DFT results

## hydrogenated amorphous silicon carbon nitride (SiCN:H) with 39 at.% H (model composition Si36N22C28H54), reaction Si-C + HF → Si-F + H-C of one molecule with one Si-C bond, for one representative 1.89 Å Si–C bond, attacked Si coordinated by 3 N and 1 C, leaving C by 2 H and 2 Si, at 107°, 110° and 115° to the breaking bond
r2SCAN+rVV10 results
remark: the glass is a bond-switching model
zero-point correction to the energy of the molecule beside the bond before it reacts (relative to the free gas and the empty glass): 0.08 eV
zero-point correction to the transition-state energy (relative to the free gas and the empty glass): -0.02 eV
zero-point correction to the reaction energy (from the free gas and the empty glass): 0.16 eV

## amorphous Hf2Si2O5N2, reaction Si-N + NH3 → Si-NH2 + H-N of one molecule with one Si-N bond, at one 1.72 Å bond picked as typical, with the attacked Si bonded to 2 O and 2 N, and the leaving N to 3 Si at angles of 109° and 128° to the bond
r2SCAN+rVV10 results
remark: a learned potential made the glass
zero-point correction to the energy of the molecule beside the bond before it reacts (relative to the free gas and the empty glass): 0.17 eV

## x = 1.75 composition of a-SiOₓ modeled by Si40O70, reaction Si-O + H2O → Si-OH + H-O of one molecule with one Si-O bond, for one representative 1.62 Å Si–O bond, attacked Si coordinated by 4 O, leaving O by 2 Si, Si–O–Si angle 125°
r2SCAN+rVV10 results
remark: the glass is a bond-switching model
zero-point correction to the energy of the molecule beside the bond before it reacts (relative to the free gas and the empty glass): 0.06 eV
zero-point correction to the reaction energy (from the free gas and the empty glass): 0.11 eV

## silicon-rich hydrogenated amorphous silicon nitride (SiN:H) with 13% H (modelled as Si52N56H16), reaction Si-H + HF → Si-F + H2 of one molecule with one Si-H bond, at one 1.47 Å bond picked as typical, with the attacked Si bonded to 1 H and 3 N, and the leaving H to 1 Si
r2SCAN+rVV10 results
remark: the glass is a bond-switching model
zero-point correction to the energy of the molecule beside the bond before it reacts (relative to the free gas and the empty glass): 0.07 eV
zero-point correction to the transition-state energy (relative to the free gas and the empty glass): -0.03 eV
zero-point correction to the reaction energy (from the free gas and the empty glass, with the by-product removed to the gas): -0.14 eV

## amorphous SiOCN with 11% H (modelled as Si40O40N18C10H14), reaction Si-N + HCl → Si-Cl + H-N of one molecule with one Si-N bond, at one 1.81 Å bond picked as typical, with the attacked Si bonded to 2 O and 2 N, and the leaving N to 3 Si at angles of 106° and 127° to the bond
r2SCAN+rVV10 results
remark: the glass is a bond-switching model
zero-point correction to the energy of the molecule beside the bond before it reacts (relative to the free gas and the empty glass): 0.07 eV
zero-point correction to the reaction energy (from the free gas and the empty glass): 0.16 eV

## a-SiOC (9 at.% C, H-free, Si42C10O64 supercell), reaction Si-O + NH3 → Si-NH2 + H-O of one molecule with one Si-O bond, one representative site, d(Si–O) = 1.66 Å, ∠Si–O–Si = 129°, attacked Si bound to 3 O + 1 C, leaving O to 2 Si
r2SCAN+rVV10 results
remark: the glass is a bond-switching model; other bonds change too
zero-point correction to the energy of the molecule beside the bond before it reacts (relative to the free gas and the empty glass): 0.14 eV

## amorphous carbon-doped silicon oxide (SiCOH) with a methyl/Si molar ratio of two thirds (represented by Si27C18O45H54), reaction Si-O + HCl → Si-Cl + H-O of one molecule with one Si-O bond, for one representative 1.62 Å Si–O bond, attacked Si coordinated by 4 O, leaving O by 2 Si, Si–O–Si angle 145°
r2SCAN+rVV10 results
remark: the glass is a bond-switching model
zero-point correction to the energy of the molecule beside the bond before it reacts (relative to the free gas and the empty glass): 0.05 eV
zero-point correction to the reaction energy (from the free gas and the empty glass): 0.13 eV

## SiO2 (amorphous, Si:OH = 6:1, model formula Si36O75H6), reaction Si-O + HCl → Si-Cl + H-O of one molecule with one Si-O bond, single 1.61 Å bond picked for low TS energy, attacked Si 4-fold coordinated by O, leaving O 2-fold coordinated by Si, bond angle at that O 140°
r2SCAN+rVV10 results
remark: the glass is a bond-switching model
zero-point correction to the energy of the molecule beside the bond before it reacts (relative to the free gas and the empty glass): 0.04 eV
zero-point correction to the reaction energy (from the free gas and the empty glass): 0.13 eV

## hydrogenated amorphous SiC with 42 atomic percent hydrogen (simulated as Si40C44H60), reaction Si-Si + HCl → Si-Cl + H-Si of one molecule with one Si-Si bond, at one 2.49 Å bond picked for a low product, with the attacked Si bonded to 1 H, 2 C and 1 Si, and the leaving Si to 3 C and 1 Si at angles of 98°, 107° and 135° to the bond
r2SCAN+rVV10 results
remark: the glass is a bond-switching model
zero-point correction to the energy of the molecule beside the bond before it reacts (relative to the free gas and the empty glass): 0.06 eV
zero-point correction to the reaction energy (from the free gas and the empty glass): 0.12 eV

## hydrogenated amorphous silicon carbon nitride (SiCN:H) with 21 at.% H (model composition Si46N32C26H28), reaction Si-C + HF → Si-F + H-C of one molecule with one Si-C bond, at a representative 1.91 Å Si–C bond, with the attacked Si coordinated by 2 N and 2 C, and the leaving C by 4 Si at 98°, 118° and 137° to that bond
r2SCAN+rVV10 results
remark: the glass is a bond-switching model; this glass's gap and easiest reactions may be those of defects
zero-point correction to the energy of the molecule beside the bond before it reacts (relative to the free gas and the empty glass): 0.06 eV
zero-point correction to the transition-state energy (relative to the free gas and the empty glass): -0.02 eV

## hydrogenated amorphous silicon nitride (SiN:H) with 20% H (modelled as Si44N62H26), reaction Si-H + HF → Si-F + H2 of one molecule with one Si-H bond, at one 1.47 Å bond picked as typical, with the attacked Si bonded to H at 1.47, N at 1.74, N at 1.75 and N at 1.77 Å, and the leaving H to 1 Si
r2SCAN+rVV10 results
remark: the glass is a bond-switching model
zero-point correction to the energy of the molecule beside the bond before it reacts (relative to the free gas and the empty glass): 0.07 eV
zero-point correction to the transition-state energy (relative to the free gas and the empty glass): -0.01 eV
zero-point correction to the reaction energy (from the free gas and the empty glass, with the by-product removed to the gas): -0.14 eV

## organosilicate glass (SiCOH) with CH3/Si = 1 (Si22C22O33H66 model), reaction Si-O + H2 → Si-H + H-O of one molecule with one Si-O bond, one representative site, d(Si–O) = 1.63 Å, ∠Si–O–Si = 148°, attacked Si bound to 3 O + 1 C, leaving O to 2 Si
r2SCAN+rVV10 results
remark: the glass is a bond-switching model
zero-point correction to the energy of the molecule beside the bond before it reacts (relative to the free gas and the empty glass): 0.07 eV
zero-point correction to the transition-state energy (relative to the free gas and the empty glass): 0.12 eV
zero-point correction to the reaction energy (from the free gas and the empty glass): 0.24 eV

## amorphous phase of Al2SiO5, reaction Si-O + H2O → Si-OH + H-O of one molecule with one Si-O bond, for one representative 1.6 Å Si–O bond, attacked Si coordinated by 4 O, leaving O by 2 Si, Si–O–Si angle 137°
r2SCAN+rVV10 results
remark: a learned potential made the glass; other bonds change too
zero-point correction to the energy of the molecule beside the bond before it reacts (relative to the free gas and the empty glass): 0.12 eV

## amorphous phase of Si2N2O, reaction Si-N + HF → Si-F + H-N of one molecule with one Si-N bond, for cleavage of one 1.75 Å bond selected for a low transition-state energy, where the attacked Si has 4 N neighbors and the departing N has 3 Si neighbors, with angles of 115° and 154° to the bond at that N
r2SCAN+rVV10 results
remark: a learned potential made the glass
zero-point correction to the energy of the molecule beside the bond before it reacts (relative to the free gas and the empty glass): 0.07 eV

## a-SiO2 with a low mass density, reaction Si-O + H2O → Si-OH + H-O of one molecule with one Si-O bond, for one representative 1.63 Å Si–O bond, attacked Si coordinated by 4 O, leaving O by 2 Si, Si–O–Si angle 136°
r2SCAN+rVV10 results
remark: the glass is a bond-switching model
zero-point correction to the energy of the molecule beside the bond before it reacts (relative to the free gas and the empty glass): 0.12 eV
zero-point correction to the transition-state energy (relative to the free gas and the empty glass): 0.03 eV
zero-point correction to the reaction energy (from the free gas and the empty glass): 0.09 eV

## amorphous SiBCN with 8% H (modelled as Si28B24N54C8H10), reaction Si-N + H2O → Si-OH + H-N of one molecule with one Si-N bond, at one 1.86 Å bond picked for a low transition state, with the attacked Si bonded to 3 N and 1 C, and the leaving N to 3 Si at angles of 107° and 119° to the bond
r2SCAN+rVV10 results
remark: the glass is a bond-switching model; this glass's gap and easiest reactions may be those of defects
zero-point correction to the energy of the molecule beside the bond before it reacts (relative to the free gas and the empty glass): 0.11 eV
zero-point correction to the transition-state energy (relative to the free gas and the empty glass): 0.00 eV
zero-point correction to the reaction energy (from the free gas and the empty glass): 0.13 eV

## x = 1.5 composition of a-SiOₓ modeled by Si44O66, reaction Si-Si + NH3 → Si-NH2 + H-Si of one molecule with one Si-Si bond, for cleavage of one 2.42 Å bond chosen for its low TS energy, with attack on Si bound to 2 O and 2 Si, the leaving-group Si joined to 2 O and 2 Si at 101°, 105° and 125° to the cleaved bond
r2SCAN+rVV10 results
remark: the glass is a bond-switching model; other bonds change too
zero-point correction to the energy of the molecule beside the bond before it reacts (relative to the free gas and the empty glass): 0.14 eV

## amorphous phase of Al2O3, reaction Al-O + H2 → Al-H + H-O of one molecule with one Al-O bond, for cleavage of one 1.72 Å bond selected for a low transition-state energy, where the attacked Al has 4 O neighbors and the departing O has 3 Al neighbors, with angles of 127° and 148° to the bond at that O
r2SCAN+rVV10 results
remark: a learned potential made the glass; other bonds change too; includes a lasting rearrangement of the glass
zero-point correction to the energy of the molecule beside the bond before it reacts (relative to the free gas and the empty glass): 0.13 eV

## amorphous phase of Zn2SiO4, reaction Si-O + H2O → Si-OH + H-O of one molecule with one Si-O bond, attack at Si with 4 O nearest neighbors, breaking a typical 1.66 Å bond to O, which has 2 Si and 1 Zn neighbors and bond angles of 120° and 121° with that bond
r2SCAN+rVV10 results
remark: a learned potential made the glass; other bonds change too; includes a lasting rearrangement of the glass
zero-point correction to the energy of the molecule beside the bond before it reacts (relative to the free gas and the empty glass): 0.13 eV
zero-point correction to the reaction energy (from the free gas and the empty glass): 0.08 eV

## borophosphosilicate glass with three B and two P to 14 Si (modelled as Si28B6P4O75), reaction P-O + H2 → P-H + H-O of one molecule with one P-O bond, at one 1.57 Å bond picked as typical, with the attacked P bonded to 4 O, and the leaving O to 1 P and 1 Si at an angle of 128° to the bond
r2SCAN+rVV10 results
remark: the glass is a bond-switching model
zero-point correction to the energy of the molecule beside the bond before it reacts (relative to the free gas and the empty glass): 0.07 eV
zero-point correction to the reaction energy (from the free gas and the empty glass): 0.27 eV